Compound; Symmetry; System; Method; Result
Au₆Mg₈Li; R-3; (11-23) slab; r2SCAN; E_vac − E_F 3.61 eV
AlZn₂AgSe₄; I-4; -; r²SCAN+rVV10; "mode-averaged longitudinal polar-optical phonon energy 32 meV; ε_static (polaron model input) 9.0"
Ga₂AgAsSe₂; I-4m2; temperature: 600, carriers: electrons, doping: 19; r2SCAN; "AMSET-calculated n-type mobility at 600 K along the axis with the second-highest mobility 647 cm²/(V s); relative contribution of polar optical phonons to electron scattering in the pure crystal at 600 K 96 %; polar optical phonon scattering rate of electrons in the pure crystal at 600 K 32.3 per ps; electron mobility at n = 10¹⁹ cm⁻³ and 600 K (AMSET) 286 cm²/(V s); electrical conductivity at an electron concentration of 10¹⁹ cm⁻³ and 600 K (AMSET) 459 S/cm; peak n-type thermoelectric power factor S²σ at 600 K along the most favorable axis, from AMSET 6.8 μW/(cm K²)"
Sc₂Ba₂O₅; Ima2; -; HSE06; ΔE_f -3.25 eV/atom